Calculated properties

DFT (PBEsol) run on InAl3Sb4 (Pmm2) finished: energy of formation = 0.14 eV per atom
DFT (PBE) run on Ti3TaSi4 (Pmmm) finished: volume = 15.0 Å³ per atom
MACE-MPA-0 (machine-learned potential) run on TaNb2VO8 (P2/m) finished: shear modulus (Hill average) = 62.04 GPa, Young's modulus (Hill average) = 164.1 GPa, Poisson's ratio (Hill average) = 0.323, longitudinal speed of sound in a polycrystal = 6.175 km/s, transverse speed of sound in a polycrystal = 3.159 km/s, elastic Debye temperature = 458.4 K
PET-MAD-S 1.6 (machine-learned potential) run on SnGeSeTe (Pmm2), +1.5% biaxial strain in the (001) plane, other dimensions held (remark: without LO-TO splitting) finished: top optical phonon = 168 cm⁻¹